Computed values

Crystal  Case  Method  Remark  Reaction energy (each species adsorbed separately) [eV]
CH3CNCH3(a) → CH3NCCH2(a) + H(a) on the Ru(10-11) facet  -  r2SCAN+rVV10//rev-vdW-DF2  not checked against measurements  -0.40
C2H4(a) → CH2CH(a) + H(a) on the Mo(321) facet  -  RPBE//rev-vdW-DF2  not checked against measurements  -0.50
H2O2* → 2 OH* step on Rh(111) bearing an adlayer of 6.0 CH3C/nm²  slab cell with a surface area of 1.01 nm²  r2SCAN+rVV10//rev-vdW-DF2  not checked against measurements; the slab's lower magnetic state isn't used  -2.69
MoONCl2* + H* → MoONCl* + HCl* on the Mo/N-terminated β-Mo2N(001) surface  -  rev-vdW-DF2  this method puts whole depositions too far uphill  2.00